At the HSE06 hybrid DFT level, a silicon vacancy near the interface of silicon pseudomorphic to Si₀.₇₅Ge₀.₂₅(001) (7.6 Å into the Si0.75Ge0.25 from interface 1, at a site bonded to 1 Ge + 3 Si) (remark: one site in one model; one charge is only metastable; this method missed its lab check) shows a vertical charge transition level above the Si₀.₇₅Ge₀.₂₅ VBM (charge +2 → +1) of 0.02 eV, an E_relax after vertical transition (+2 → +1) of 0.14 eV, a vertical charge transition level above the Si₀.₇₅Ge₀.₂₅ VBM (charge +1 → +2) of -0.23 eV, an E_relax after vertical transition (+1 → +2) of 0.11 eV and a mass-weighted structural difference between the equilibrium geometries in charge states +2 and +1 of 4.5 amu^½ Å.
At the HSE06 hybrid DFT level, a Si vacancy near the interface of nitrided SiO2 on Si0.75Ge0.25(110) strained to Si (8.5 Å into the Si0.75Ge0.25 from interface 1, at a site bonded to 3 Ge + 1 Si) (remark: one site in one model; one charge is only metastable; this method missed its lab check) shows a vertical charge transition level above the Si₀.₇₅Ge₀.₂₅ VBM (charge -2 → -3) of 1.28 eV, an E_relax after vertical transition (-2 → -3) of 0.14 eV, a vertical charge transition level above the Si₀.₇₅Ge₀.₂₅ VBM (charge -3 → -2) of 1.00 eV, an E_relax after vertical transition (-3 → -2) of 0.14 eV and a mass-weighted structural difference between the equilibrium geometries in charge states -2 and -3 of 3.3 amu^½ Å.